Simulation summary

Ca incorporated on the Bi sublattice (Ca(Bi)) in rhombohedral bismuth selenide was studied in DD-RSH-CAM (remark: this method missed its lab check), where its highest stable charge state equals 0.00 e and its q_min (lowest stable charge state) equals -1 e.